Calculated properties

- monoclinic ZrO2 [P21/c], Ti on Zr's site next to Y on Zr's site, in its lowest form at each charge: r2SCAN meta-GGA (remark: the pair may not be bound; the supercell may bias an open shell's anisotropy; not checked against measurements) lowest principal elastic dipole moment at charge -2 and E_F = E_v (positive sign: defect expands the lattice) 2.3 eV, middle of the three eigenvalues of the elastic dipole P, charge state q = -2, Fermi level pinned at the VBM, P > 0 for expansion 3.5 eV, largest principal elastic dipole component, q = -2, Fermi level referenced to and set at the VBM (positive sign for lattice dilation) 12.3 eV
- 4H-SiC, Al atom occupying a Si lattice site next to the C self-interstitial, lowest-energy structure taken separately for each charge: r2SCAN meta-GGA (remark: not checked against measurements) algebraically smallest eigenvalue of P_ij, the elastic dipole tensor, in the 0 charge state (positive if the crystal expands) 11.6 eV, second-largest principal component of the elastic dipole tensor for charge state 0 (positive if the defect expands the lattice) 14.2 eV, maximum eigenvalue of the elastic dipole tensor P_ij for q = 0 (positive = expansive) 34.0 eV